DFT results

Calculations on In(Mo) (site 2 of 2) in orthorhombic TaMo₂VS₈ (space group Pmm2) (1 of 4 replaced) with HSE06 hybrid DFT yield a density of states within about 0.4 eV of the Fermi level of 0.249 states/eV per atom.
Calculations on the (11-20) surface of RbMgSbBr6 (space group P312) (14.1 Å film) with DFT (PBEsol) yield a surface energy of 0.15 J/m2.
With r2SCAN meta-GGA, we obtain for neutral V(Sc) in monoclinic Au₄Sc (space group C2/m) (cell size N_atoms = 30) (remark: doubtful: the average over energy may be far from the value at the Fermi level itself, and can even change the other way) a density of states within about 0.4 eV of the Fermi level of 0.330 states/eV per atom.
With r2SCAN meta-GGA, we obtain for the (100) surface of tetragonal ZnNi₂Co (space group I4/mmm) (5.3 Å thick film) a mean distance to the nearest neighbour of 2.455 Å, a distance between the film's outermost nuclei of 3.878 Å and a shortest distance between two atoms of 2.422 Å.
With DFT (PBEsol), we obtain for a neutral Ni vacancy (next to 11 Al and 1 Ni) in Ni3Al8 (space group C2/m) (33-atom cell) a density of states within about 0.4 eV of the Fermi level of 0.474 states/eV per atom.
Calculations on neutral V(Ni) in rhombohedral Cu₂NiCo (space group R3m) (cell size N_atoms = 36) with r2SCAN meta-GGA yield a density of states within about 0.4 eV of the Fermi level of 0.683 states/eV per atom, a spin polarisation near the Fermi level of -59.29 %, a net spin moment of the cell of 21.18 μB and a largest spin moment on one atom of 1.935 μB.
Calculations on the (100) surface of tetragonal Sn₃IrLa (space group I4mm) (7.1 Å thick film) with r2SCAN+SOC yield a work function of 4.16 eV.
With r2SCAN+D3(BJ), we obtain for neutral Sn(Ti) in monoclinic SnTiSe₂Te₂ (space group P2/m) (cell size N_atoms = 24) a density of states within about 0.4 eV of the Fermi level of 0.363 states/eV per atom.
Calculations on the (110) surface of tetragonal Pd₂Pt₃ (space group I4/mmm) (3.9 Å thick film) with DFT (PBEsol) yield a work function of 5.62 eV.
With SG4, we obtain for Ni(Pt) (11-fold site) in hexagonal diplatinum silicide (Pt₂Si) (space group P6̄2m) (Ni doping level: 5.56%) a density of states within about 0.4 eV of the Fermi level of 0.217 states/eV per atom.
With DFT (PBEsol), we obtain for orthorhombic MgSrBa₂Si₂ (space group Pmc2₁) a shear modulus (Hill average) of 20.22 GPa, a Young's modulus (Hill average) of 50.49 GPa, a highest zone-centre vibration of the computed cell of 238.0 cm⁻¹, an energy of mixing from BaSrSi and BaMgSi in the Pnma structure of 21.29 meV/atom, a Poisson's ratio (Hill average) of 0.248 and a longitudinal speed of sound in a polycrystal of 3.882 km/s.
Calculations on tetragonal InAgAu (space group P4/nmm) with DFT-LDA yield a density of states within about 0.2 eV of the Fermi level of 0.334 states/eV per atom.
With DFT-LDA, we obtain for neutral Asᵢ in monoclinic Al₅Ga₂As₇ (space group Cm) (relative to the pure elements, supercell of 42 atoms) (remark: doubtful: it includes the strain energy of another functional's geometry) a formation energy of 3.37 eV.
Calculations on neutral V(Ti) (site 1 of 3) in tetragonal Co₄MoTi₅ (space group P4/mmm) (relative to the pure elements, supercell of 40 atoms) with r2SCAN meta-GGA yield a formation energy of 2.39 eV.
Calculations on neutral Cu(Co) in monoclinic CuAgCo (space group C2/m) (cell size N_atoms = 36) with r2SCAN meta-GGA yield a density of states within about 0.4 eV of the Fermi level of 0.514 states/eV per atom, a spin polarisation near the Fermi level of -48.27 %, a net spin moment of the cell of 20.91 μB and a largest spin moment on one atom of 2.035 μB.
Calculations on the (010) surface of orthorhombic chromium disilicide (CrSi₂) (space group Fddd) (9.5 Å thick film) with r2SCAN meta-GGA yield a largest spin moment on one atom of 1.892 μB.
Calculations on the (110) surface of MgSc5Zn4 (space group P4/mmm) (9.3 Å film) with HSE06 hybrid DFT (remark: doubtful: it includes the strain energy of another functional's geometry) yield a surface energy of 1.40 J/m2.
With HSE06 hybrid DFT, we obtain for Zr(Ta) in orthorhombic IrTaSi (space group Pnma) (1 of 8 replaced) a density of states within about 0.4 eV of the Fermi level of 0.222 states/eV per atom.
With r2SCAN meta-GGA, we obtain for tetragonal Al₂NiCo (space group P4/mmm) (remark: doubtful) a volume of 11.6 Å³/atom.
With r2SCAN meta-GGA, we obtain for As substituting for P (site 1 of 2) in In4P3Sb (space group Pmm2) (1 in 12) a lattice constant a of 4.295 Å, a lattice constant b of 8.606 Å, a lattice constant c of 6.071 Å, a mean distance from the doped site to its 4 nearest neighbours of 2.654 Å and a change in volume per atom of 0.624 %.
Calculations on monoclinic CaH₂PbO₂Br₂ (space group Cm) with HSE06 hybrid DFT yield a volume of 18.7 Å³/atom.
With r2SCAN+rVV10, we obtain for orthorhombic sodium aurate (NaAuO₂) (space group Cmcm) a calculated widest gap near the Fermi level of 1.418 eV and a calculated gap between filled and empty levels of 1.418 eV.
Calculations on the (101) surface of tetragonal Pd₃Sc₂Mg (space group P4/mmm) (9.3 Å thick film) with DFT (PBEsol) yield a work function of 3.51 eV.
With MS0, we obtain for the (100) surface of SrZn2Sn2 (space group P21/m) (18.7 Å film) a work function of 3.59 eV.